| Crystal | Space group | System | Functional | Remark | Result |
|---|---|---|---|---|---|
| β-Si3N4 | P63/m | Mg on Si's site next to Si on N's site, charge +3, on the N site with 3 Si at 1.73 to 1.74 Å, atom: Si with 3 N at 1.71 to 1.76 Å, 1.7 Å from the defect | HSE06 ΔSCF on r2SCAN geometries | such values missed their lab check; the frozen core may make Si's shifts 10 to 20% too large | Si 2p core-level binding energy shift from the defect-free crystal 1.04 eV |
| HZO | Pc, no. 7 | N–Si complex (N_O–Si_Hf), polar orthorhombic phase, Hf and Zr in alternate (001) planes, charge +3, on the O site with 2 Hf at 2.04 to 2.13 Å and 1 Zr at 2.17 Å, atom: Si with 4 O at 1.69 to 1.80 Å and 1 N at 1.81 Å, part of the defect | r2SCAN ΔSCF | such values missed their lab check; the frozen core may make Si's shifts 10 to 20% too large | Si 2p BE shift referenced to the silicon-on-hafnium defect with charge 0 0.24 eV; initial-state Si 2p binding-energy shift with respect to the Si_Hf defect with charge 0 0.53 eV; Si 2p XPS shift due to final-state effects (referenced to silicon substituting for hafnium in the 0 charge state) -0.29 eV |
| La-doped HfO2/SiO2 bilayer on the Si(001) substrate | - | Si atom (bonded to 3 O at 1.56 to 1.66 Å and 1 F at 1.66 Å; bonded to the added F; 0.6 Å into the amorphous HfO2 from the SiO2/HfO2 interface nearest the channel's upper face) at an O vacancy with added F (charge +1; at the SiO2/HfO2 interface nearest the channel's upper face) in a stack | r2SCAN ΔSCF on HSE06 geometries | atoms' shifts narrowly missed their lab check; one small model of the interface; a final state kept from drawing electrons into an empty level; the frozen core made Si's shifts 12% too large in test molecules | Si 2p binding energy shift with respect to the same atom without the defect 1.43 eV |
| SiO2/Si0.75Ge0.25(001) strained to Si | - | Si atom (bonded to 3 Si at 2.35 to 2.41 Å and 1 Ge at 2.58 Å; 3.6 Å from the defect's centre; 7.7 Å into the Si0.75Ge0.25 from the interface) at a Ge vacancy (charge 0; 7.7 Å into the Si0.75Ge0.25 from the interface) in a stack | r2SCAN ΔSCF on HSE06 geometries | atoms' shifts narrowly missed their lab check; one small model of the interface; the alloy is an ordered stand-in; the frozen core made Si's shifts 12% too large in test molecules | Si 2p binding energy shift with respect to the same atom without the defect 0.07 eV |
| SiO2-on-silicon system with (111) substrate orientation | - | Si atom (bonded to 3 O at 1.62 to 1.64 Å and 1 Si at 2.45 Å; 1.3 Å from the defect's centre; 6.1 Å into the amorphous SiO2 from the other interface) at an O vacancy (charge 0; 5.6 Å into the amorphous SiO2 from the interface) in a stack | HSE06 ΔSCF | atoms' shifts narrowly missed their lab check; one small model of the interface; the frozen core made Si's shifts 12% too large in test molecules | Si 2p binding energy shift with respect to the same atom without the defect -0.73 eV |
| a-SiO2-coated MoS2 monolayer | - | Si atom (bonded to 3 O at 1.61 to 1.65 Å and 1 Si at 2.43 Å; 1.4 Å from the defect's centre; 7.1 Å into the amorphous SiO2 from the other interface) at an O vacancy (charge 0; 7.6 Å into the amorphous SiO2 from the interface) in a stack | r2SCAN ΔSCF on HSE06+D3(BJ) geometries | atoms' shifts narrowly missed their lab check; one small model of the interface; the frozen core made Si's shifts 12% too large in test molecules | EB − ⟨EB⟩ for Si 2p (average taken inside the amorphous SiO2 without the defect) -0.75 eV |
| Al0.25Ga0.75N/Si3N4 heterostructure formed on the polar surfaces of Al0.25Ga0.75N | - | Si atom (bonded to 4 N at 1.66 to 1.86 Å; 3.1 Å from the defect's centre; 3.2 Å into the amorphous Si3N4 from the interface at the metal face (0001) of Al0.25Ga0.75N) at an N vacancy (charge +3; 5.3 Å into the amorphous Si3N4 from the interface at the N face (000-1) of Al0.25Ga0.75N) in a stack | r2SCAN ΔSCF on HSE06 geometries | atoms' shifts narrowly missed their lab check; one small model of the interface; includes a wider rearrangement of the stack; atoms move off their sites; the frozen core made Si's shifts 12% too large in test molecules | EB − ⟨EB⟩ for Si 2p (average taken inside the amorphous Si3N4 without the defect) 1.50 eV |
| o-Hf0.5Zr0.5O2(100) on a-SiO2 | - | Si atom (bonded to 3 O at 1.61 to 1.62 Å and 1 Si at 2.33 Å; 1.2 Å from the defect's centre; 5.7 Å into the amorphous SiO2 from the interface) at an O vacancy (charge 0; 5.8 Å into the amorphous SiO2 from the interface) in a stack | PBEsol ΔSCF on HSE06 geometries | atoms' shifts narrowly missed their lab check; one small model of the interface; the alloy is an ordered stand-in; the frozen core made Si's shifts 12% too large in test molecules | Si 2p binding energy shift with respect to the same atom without the defect -0.62 eV; initial-state component of the Si 2p CLS vs. the same atom in the defect-free cell -0.22 eV; ΔEB^final(Si 2p), screening term only, vs. the same atom without the defect -0.40 eV |
| HfO2/SiO2/strained-Si0.75Ge0.25(001) stack (Si in-plane lattice parameter) | - | Si atom (bonded to 3 Si at 2.31 to 2.33 Å and 1 Ge at 2.37 Å; 4.0 Å from the defect's centre; 6.0 Å into the Si0.75Ge0.25 from the Si0.75Ge0.25/SiO2 interface at the channel's upper face) at C on Si's site with added H (charge 0; spin moment 1 μB; 3.1 Å into the Si0.75Ge0.25 from the Si0.75Ge0.25/SiO2 interface at the channel's upper face) in a stack | r2SCAN ΔSCF on HSE06 geometries | atoms' shifts narrowly missed their lab check; one small model of the interface; the alloy is an ordered stand-in; the mean of any spin-split line; the frozen core made Si's shifts 12% too large in test molecules | Si 2p CLS vs. the mean BE in the defect-free Si0.75Ge0.25 interior -0.12 eV |
| SiO2 on the Si3N4 substrate | - | Si atom (bonded to 1 O at 1.64 Å and 3 N at 1.75 to 1.78 Å; 3.6 Å from the defect's centre; 1.6 Å into the amorphous Si3N4 from the interface) at an N vacancy with added Cl (charge +2; 1.9 Å into the amorphous SiO2 from the interface) in a stack | HSE06 ΔSCF | atoms' shifts narrowly missed their lab check; one small model of the interface; atoms move off their sites; the frozen core made Si's shifts 12% too large in test molecules | Si 2p binding energy shift with respect to the same atom without the defect 1.40 eV |
| 4H-silicon carbide | - | Cl–Sc complex (Cl_C–Sc_Si), 4H polytype, charge -2, on the C site with 4 Si at 1.88 to 1.90 Å and the Si site with 4 C at 1.88 to 1.89 Å, atom: Si with 3 C at 1.85 to 1.86 Å and 3 Si at 2.43 to 2.51 Å, 2.6 Å from the defect | r2SCAN ΔSCF | such values missed their lab check; the frozen core may make Si's shifts 10 to 20% too large | Si 2p core-level shift relative to the same site in the perfect crystal -1.64 eV; Si 2p XPS chemical shift vs. the mean of all silicon sites in the defect-free crystal -1.62 eV; initial-state component of the silicon 2p XPS chemical shift, referenced to the same crystallographic site in the defect-free host -1.24 eV; screening contribution to the Si 2p binding-energy shift with respect to the corresponding site in the pristine crystal -0.40 eV |
| Hf0.5Zr0.5O2 on Si(001) with an interfacial SiO2 layer | - | Si atom (bonded to 3 O at 1.65 to 1.66 Å and 1 Si at 2.49 Å; 1.4 Å from the defect's centre; 2.8 Å into the amorphous SiO2 from the Si/SiO2 interface at the channel's lower face) at an O vacancy (charge 0; 1.7 Å into the amorphous SiO2 from the SiO2/Hf0.5Zr0.5O2 interface nearest the channel's lower face) in a stack | PBEsol ΔSCF on HSE06 geometries | atoms' shifts narrowly missed their lab check; one small model of the interface; a final state kept from drawing electrons into an empty level; the frozen core made Si's shifts 12% too large in test molecules | Si 2p binding energy shift with respect to the same atom without the defect -0.66 eV; initial-state component of the Si 2p CLS vs. the same atom in the defect-free cell -0.06 eV; ΔEB^final(Si 2p), screening term only, vs. the same atom without the defect -0.60 eV |
| SiO2 on the basal planes of 4H-SiC | - | Si atom (bonded to 4 C at 1.84 to 1.92 Å; bonded to the added C; 5.7 Å into the 4H-SiC from the interface at the Si face (0001) of 4H-SiC) at interstitial C (charge +2; 6.8 Å into the 4H-SiC from the interface at the Si face (0001) of 4H-SiC) in a stack | HSE06 ΔSCF | atoms' shifts narrowly missed their lab check; one small model of the interface; the frozen core made Si's shifts 12% too large in test molecules | Si 2p XPS chemical shift from the mean binding energy in the defect-free 4H-SiC interior 1.38 eV |
| rhombohedral lanthanum aluminate | - | Si–Sr complex (Si_Al–Sr_La), charge 0, atom: Si with 6 O at 1.80 to 1.83 Å, part of the defect | HSE06 ΔSCF on r2SCAN geometries | such values missed their lab check; the frozen core may make Si's shifts 10 to 20% too large | Si 2p BE shift referenced to the silicon-on-aluminum defect with charge +1 -0.12 eV |
| hafnon (hafnium silicate) | - | F–N complex (F_O–N_O), charge 0, atom: Si with 1 N at 1.62 Å, 2 O at 1.62 Å and 1 F at 1.72 Å, 1.6 Å from the defect | PBEsol ΔSCF on r2SCAN geometries | such values missed their lab check; the frozen core may make Si's shifts 10 to 20% too large | Si 2p core-level binding energy shift from the defect-free crystal -0.12 eV |
| pseudomorphic Ge on Si(001) | - | Si atom (bonded to 1 H at 1.65 Å, 2 Si at 2.33 Å and 2 Ge at 2.37 to 2.57 Å; bonded to the added H; 1.0 Å into the Si from the interface) at interstitial H (charge -1; 1.9 Å into the Si from the interface) in a stack | HSE06 ΔSCF | atoms' shifts narrowly missed their lab check; one small model of the interface; the frozen core made Si's shifts 12% too large in test molecules | Si 2p binding energy shift with respect to the same atom without the defect -0.41 eV |
| amorphous Al2O3 on amorphous SiO2 | - | Si atom (bonded to 3 O at 1.61 to 1.72 Å; 1.4 Å from the defect's centre; 6.5 Å into the amorphous SiO2 from the other interface) at an O vacancy (charge 0; 5.9 Å into the amorphous SiO2 from the interface) in a stack | HSE06 ΔSCF | atoms' shifts narrowly missed their lab check; one small model of the interface; the frozen core made Si's shifts 12% too large in test molecules | Si 2p binding energy shift with respect to the same atom without the defect -0.91 eV |
| SiO2/Si0.5Ge0.5(001) strained to Si | - | Si atom (bonded to 3 O at 1.62 to 1.66 Å and 1 Si at 2.47 Å; 1.3 Å from the defect's centre; 5.6 Å into the amorphous SiO2 from the interface) at an O vacancy (charge 0; 5.6 Å into the amorphous SiO2 from the interface) in a stack | HSE06 ΔSCF | atoms' shifts narrowly missed their lab check; one small model of the interface; the alloy is an ordered stand-in; the frozen core made Si's shifts 12% too large in test molecules | Si 2p binding energy shift with respect to the same atom without the defect -0.56 eV |
| amorphous SiO2 on amorphous InGaZnO4 | - | Si atom (bonded to 4 O at 1.59 to 1.65 Å; 2.5 Å from the defect's centre; 2.6 Å into the amorphous SiO2 from the interface) at interstitial O (charge 0; 1.6 Å into the amorphous SiO2 from the interface) in a stack | PBEsol ΔSCF on HSE06 geometries | atoms' shifts narrowly missed their lab check; one small model of the interface; the frozen core made Si's shifts 12% too large in test molecules | EB − ⟨EB⟩ for Si 2p (average taken inside the amorphous SiO2 without the defect) 0.10 eV; initial-state contribution to the Si 2p core-level shift relative to the mean line position inside defect-free amorphous SiO2 0.29 eV; core-hole screening part of the silicon 2p XPS peak shift from the mean position inside the defect-free amorphous SiO2 layer -0.19 eV |
| wurtzite gallium nitride | - | Ca–Si complex (Ca_Ga–Si_Ga), charge 0, atom: Si with 4 N at 1.72 to 1.80 Å, part of the defect | PBEsol ΔSCF on r2SCAN geometries | such values missed their lab check; the frozen core may make Si's shifts 10 to 20% too large | Si 2p BE shift referenced to the silicon-on-gallium defect with charge +1 -0.56 eV |
| pseudomorphic Si0.5Ge0.5 on Si(001) | - | Si atom (bonded to 2 Si at 2.36 Å and 1 Ge at 2.47 Å; 2.1 Å from the defect's centre; 0.7 Å into the Si from the interface) at a Ge vacancy (charge -1; spin moment 1 μB; 0.7 Å into the Si0.5Ge0.5 from the interface) in a stack | r2SCAN ΔSCF on HSE06 geometries | atoms' shifts narrowly missed their lab check; one small model of the interface; the mean of any spin-split line; includes a wider rearrangement of the stack; atoms move off their sites; the frozen core made Si's shifts 12% too large in test molecules | Si 2p binding energy shift with respect to the same atom without the defect -0.92 eV |
| A-type lanthanum oxide | - | Si–Sr complex (Si_La–Sr_La), charge -2, atom: Si with 3 O at 1.71 to 1.82 Å, part of the defect | PBEsol ΔSCF on r2SCAN geometries | such values missed their lab check; the frozen core may make Si's shifts 10 to 20% too large | Si 2p BE shift referenced to the silicon-on-lanthanum defect with charge +1 -1.52 eV |
| GaN(1-100) with an overlayer of SiO2 | - | Si atom (bonded to 4 O at 1.58 to 1.67 Å; 2.8 Å from the defect's centre; 1.8 Å into the amorphous SiO2 from the interface) at an N vacancy with added 2 H (charge +3; 0.3 Å into the amorphous SiO2 from the interface) in a stack | r2SCAN ΔSCF on HSE06 geometries | atoms' shifts narrowly missed their lab check; one small model of the interface; atoms move off their sites; the passivant doesn't stay bonded at the defect; a lower structure may be missing; the frozen core made Si's shifts 12% too large in test molecules | EB − ⟨EB⟩ for Si 2p (average taken inside the amorphous SiO2 without the defect) 1.05 eV |
| amorphous SiO2 sandwiched between TaN(001) electrodes with 4.0 additional O atoms/nm² | - | Si atom (bonded to 3 O at 1.65 to 1.70 Å and 1 Si at 2.41 Å; 1.2 Å from the defect's centre; 5.1 Å into the amorphous SiO2 from the electrode's outer plane) at an O vacancy (3.9 Å into the amorphous SiO2 from the electrode's outer plane) in a stack | LAK ΔSCF on r2SCAN geometries | atoms' shifts narrowly missed their lab check; one small model of the interface; the shift's zero is unsure by a few tenths of an eV; the frozen core made Si's shifts 12% too large in test molecules | Si 2p core-level shift relative to the mean binding energy 3 to 5.5 Å from the metal in defect-free amorphous SiO2 -1.18 eV |